First-principles data

PBEsol gives Fe8Ni (space group I4/mmm) a crystal density of 8.45 g cm⁻³, a decomposition energy ΔEd (compound minus competing phases) of 71 meV atom⁻¹ and an electronic density of states at the Fermi level N(EF) of 1.08 per eV per atom.